Computed values

At the SevenNet-0 (machine-learned potential) level, HfZr3Se8 in No. 65 (remark: doubtful: it relaxed to a cell whose proportions differ from the given one's by over 8%) shows an atomic volume of 23.7 Å³ per atom.
At the PBEsol level, Fe5Si3 in P63/mcm (-2.4% biaxial strain in the (0001) plane) shows an out-of-plane strain normal to (0001) of 1.563 %.
At the PBEsol level, MgInAlO4 in No. 160 (uniaxial [0001] strain of -2.4%) shows a conduction-band effective mass of 0.30 m_0.
At the PBEsol level, Ga3PAs2 in Imm2 (on the lattice of In3PAs2) shows a bulk elastic modulus of 20 GPa.